Calculated properties

Formula & System & Theory & Remark & Energy relative to the polar phase [meV per 5-atom cell] \\
\hline
an α-In2Se3-type monolayer of Ga2Se3 & at +4% biaxial strain, in a form with both metals fourfold, on the polar form's lattice & r²SCAN & not checked against measurements & -67.85 \\